First-principles data

With HSE, we obtain for TiPd₂ (I4/mmm) (at 20 GPa) a density of states within about 0.2 eV of the Fermi level of 0.391 states/eV per atom and a mean Fermi velocity of 5.468 10⁵ m/s.